Simulation summary

When a surface O atom (bonded to Si, and to C of the adsorbate; 1.3 Å below the adsorbate-free surface's top heavy atom) beside reacted CO (turned into C2H3O (with CH3 from the slab, on O)) on α-cristobalite-type SiO2(101) with a surface OCH3 concentration of 4.9 × 10¹⁸ m⁻² (coverage 0.61 per nm²) is calculated with r2SCAN on r2SCAN+rVV10 geometries (remark: other products may be lower), the initial-state Bader charge of O (no core hole) is -1.41 e and the final-state partial charge on O from Bader analysis, including the charge of the core hole is -0.80 e.